Simulation summary

coherently strained Ir on W(110) by PBEsol (remark: the same calculation in r2SCAN+rVV10 missed its lab check on wetting) -> ΔEf (ML 1) per atom vs. unstrained bulk metal, negative for wetting -0.54 eV, differential formation energy per atom of monolayer 2 (reference: unstrained bulk metal) 0.58 eV, differential formation energy per atom of monolayer 3 (reference: unstrained bulk metal) 0.29 eV, surface energy change Δγ at 1 ML, with the film metal referenced to its bulk -1.23 J/m^2, energy released per atom on forming the first monolayer from free gas-phase atoms (positive if exothermic) 8.92 eV, burial energy per atom of the first monolayer, below the substrate's top layer 0.63 eV
coherently strained Pd on Ir(110) by r2SCAN+rVV10 (remark: this method missed its lab check on wetting; this method wrongly makes the bulk metal magnetic) -> ΔEf (ML 1) per atom vs. unstrained bulk metal, negative for wetting -0.63 eV, differential formation energy per atom of monolayer 2 (reference: unstrained bulk metal) -0.17 eV, differential formation energy per atom of monolayer 3 (reference: unstrained bulk metal) 0.09 eV, surface energy change Δγ at 1 ML, with the film metal referenced to its bulk -0.98 J/m^2
coherently strained Co on Au(100) by r2SCAN+rVV10 (remark: this method missed its lab check on wetting; the reference is hcp Co, though this method puts fcc lower) -> ΔEf (ML 1) per atom vs. unstrained bulk metal, negative for wetting 0.93 eV, differential formation energy per atom of monolayer 2 (reference: unstrained bulk metal) -0.05 eV, differential formation energy per atom of monolayer 3 (reference: unstrained bulk metal) 0.19 eV, surface energy change Δγ at 1 ML, with the film metal referenced to its bulk 1.77 J/m^2
coherently strained Au on Nb(100) by RPBE (remark: the same calculation in r2SCAN+rVV10 missed its lab check on wetting) -> ΔEf (ML 1) per atom vs. unstrained bulk metal, negative for wetting -1.10 eV, differential formation energy per atom of monolayer 2 (reference: unstrained bulk metal) -0.19 eV, differential formation energy per atom of monolayer 3 (reference: unstrained bulk metal) 0.10 eV, surface energy change Δγ at 1 ML, with the film metal referenced to its bulk -1.59 J/m^2, energy released per atom on forming the first monolayer from free gas-phase atoms (positive if exothermic) 3.56 eV, burial energy per atom of the first monolayer, below the substrate's top layer 1.63 eV
coherently strained Re on Cu(110) by PBEsol (remark: the same calculation in r2SCAN+rVV10 missed its lab check on wetting) -> ΔEf (ML 1) per atom vs. unstrained bulk metal, negative for wetting 2.14 eV, differential formation energy per atom of monolayer 2 (reference: unstrained bulk metal) -0.13 eV, differential formation energy per atom of monolayer 3 (reference: unstrained bulk metal) 0.79 eV, surface energy change Δγ at 1 ML, with the film metal referenced to its bulk 3.82 J/m^2, energy released per atom on forming the first monolayer from free gas-phase atoms (positive if exothermic) 6.64 eV, burial energy per atom of the first monolayer, below the substrate's top layer -0.92 eV
pseudomorphic Rh on Ir(111) by PBEsol (remark: the same calculation in r2SCAN+rVV10 missed its lab check on wetting) -> ΔEf (ML 1) per atom vs. unstrained bulk metal, negative for wetting -0.09 eV, differential formation energy per atom of monolayer 2 (reference: unstrained bulk metal) 0.01 eV, differential formation energy per atom of monolayer 3 (reference: unstrained bulk metal) 0.01 eV, surface energy change Δγ at 1 ML, with the film metal referenced to its bulk -0.23 J/m^2, energy released per atom on forming the first monolayer from free gas-phase atoms (positive if exothermic) 6.77 eV, burial energy per atom of the first monolayer, below the substrate's top layer 0.05 eV
coherently strained V on Mo(100) by PBEsol (remark: the same calculation in r2SCAN+rVV10 missed its lab check on wetting) -> ΔEf (ML 1) per atom vs. unstrained bulk metal, negative for wetting -0.44 eV, differential formation energy per atom of monolayer 2 (reference: unstrained bulk metal) 0.00 eV, differential formation energy per atom of monolayer 3 (reference: unstrained bulk metal) -0.17 eV, surface energy change Δγ at 1 ML, with the film metal referenced to its bulk -0.72 J/m^2, burial energy per atom of the first monolayer, below the substrate's top layer 0.23 eV
coherently strained Cu on Ir(100) by r2SCAN+rVV10 (remark: this method missed its lab check on wetting) -> ΔEf (ML 1) per atom vs. unstrained bulk metal, negative for wetting -0.56 eV, differential formation energy per atom of monolayer 2 (reference: unstrained bulk metal) 0.06 eV, differential formation energy per atom of monolayer 3 (reference: unstrained bulk metal) -0.01 eV, surface energy change Δγ at 1 ML, with the film metal referenced to its bulk -1.22 J/m^2, energy released per atom on forming the first monolayer from free gas-phase atoms (positive if exothermic) 4.70 eV, burial energy per atom of the first monolayer, below the substrate's top layer 1.11 eV
pseudomorphic Ir on bare TaC(100) by rev-vdW-DF2 (remark: the same calculation in r2SCAN+rVV10 missed its lab check on wetting) -> ΔEf (ML 1) per atom vs. unstrained bulk metal, negative for wetting 0.92 eV, differential formation energy per atom of monolayer 2 (reference: unstrained bulk metal) 0.75 eV, differential formation energy per atom of monolayer 3 (reference: unstrained bulk metal) 0.17 eV, surface energy change Δγ at 1 ML, with the film metal referenced to its bulk 1.49 J/m^2, energy released per atom on forming the first monolayer from free gas-phase atoms (positive if exothermic) 6.79 eV
coherently strained Nb on Pd(110) by rev-vdW-DF2 (remark: the same calculation in r2SCAN+rVV10 missed its lab check on wetting) -> ΔEf (ML 1) per atom vs. unstrained bulk metal, negative for wetting -0.12 eV, differential formation energy per atom of monolayer 2 (reference: unstrained bulk metal) 0.07 eV, differential formation energy per atom of monolayer 3 (reference: unstrained bulk metal) 0.13 eV, surface energy change Δγ at 1 ML, with the film metal referenced to its bulk -0.18 J/m^2, burial energy per atom of the first monolayer, below the substrate's top layer -1.11 eV
coherently strained Cu on Au(110) by rev-vdW-DF2 (remark: the same calculation in r2SCAN+rVV10 missed its lab check on wetting; a form with a torn or sheared substrate is lower) -> ΔEf (ML 1) per atom vs. unstrained bulk metal, negative for wetting 0.11 eV, surface energy change Δγ at 1 ML, with the film metal referenced to its bulk 0.14 J/m^2, energy released per atom on forming the first monolayer from free gas-phase atoms (positive if exothermic) 3.49 eV, burial energy per atom of the first monolayer, below the substrate's top layer -0.02 eV
coherently strained Ru on Cu(111) by RPBE (remark: the same calculation in r2SCAN+rVV10 missed its lab check on wetting) -> ΔEf (ML 1) per atom vs. unstrained bulk metal, negative for wetting 0.86 eV, differential formation energy per atom of monolayer 2 (reference: unstrained bulk metal) 0.06 eV, differential formation energy per atom of monolayer 3 (reference: unstrained bulk metal) 0.17 eV, surface energy change Δγ at 1 ML, with the film metal referenced to its bulk 2.36 J/m^2, energy released per atom on forming the first monolayer from free gas-phase atoms (positive if exothermic) 5.12 eV, burial energy per atom of the first monolayer, below the substrate's top layer -0.13 eV
coherently strained Co on Ti(0001) by r2SCAN+rVV10 (remark: this method missed its lab check on wetting; the slab's magnetism may be an artefact; the reference is hcp Co, though this method puts fcc lower) -> ΔEf (ML 1) per atom vs. unstrained bulk metal, negative for wetting 0.15 eV, differential formation energy per atom of monolayer 2 (reference: unstrained bulk metal) 0.58 eV, differential formation energy per atom of monolayer 3 (reference: unstrained bulk metal) 0.45 eV, surface energy change Δγ at 1 ML, with the film metal referenced to its bulk 0.31 J/m^2
niobium film strained to the in-plane lattice constant of bare ZrN(100) by PBEsol (remark: the same calculation in r2SCAN+rVV10 missed its lab check on wetting) -> ΔEf (ML 1) per atom vs. unstrained bulk metal, negative for wetting 1.18 eV, differential formation energy per atom of monolayer 2 (reference: unstrained bulk metal) -0.27 eV, differential formation energy per atom of monolayer 3 (reference: unstrained bulk metal) -0.32 eV, surface energy change Δγ at 1 ML, with the film metal referenced to its bulk 1.80 J/m^2
aluminum film strained to the in-plane lattice constant of bare, tungsten-terminated WC(0001) by PBEsol (remark: the same calculation in r2SCAN+rVV10 missed its lab check on wetting) -> ΔEf (ML 1) per atom vs. unstrained bulk metal, negative for wetting -0.80 eV, differential formation energy per atom of monolayer 2 (reference: unstrained bulk metal) -0.26 eV, differential formation energy per atom of monolayer 3 (reference: unstrained bulk metal) -0.02 eV, surface energy change Δγ at 1 ML, with the film metal referenced to its bulk -1.74 J/m^2, energy released per atom on forming the first monolayer from free gas-phase atoms (positive if exothermic) 4.61 eV
coherently strained Nb film on clean Ta-terminated θ-TaN(0001) by RPBE (remark: the same calculation in r2SCAN+rVV10 missed its lab check on wetting) -> ΔEf (ML 1) per atom vs. unstrained bulk metal, negative for wetting -0.20 eV, differential formation energy per atom of monolayer 2 (reference: unstrained bulk metal) 0.14 eV, differential formation energy per atom of monolayer 3 (reference: unstrained bulk metal) 0.11 eV, surface energy change Δγ at 1 ML, with the film metal referenced to its bulk -0.43 J/m^2, energy released per atom on forming the first monolayer from free gas-phase atoms (positive if exothermic) 6.59 eV